DFT results

Within perturbation theory (r2SCAN), Cd$_{2}$Ge$_{2}$AsP$_{3}$ in No. 5 is found to have an electronic contribution to the dielectric constant as entered in AMSET of 11.5.
GeSi$_{7}$ in No. 215 was studied in perturbation theory (r2SCAN), where its electronic contribution to the dielectric constant as entered in AMSET equals 12.0.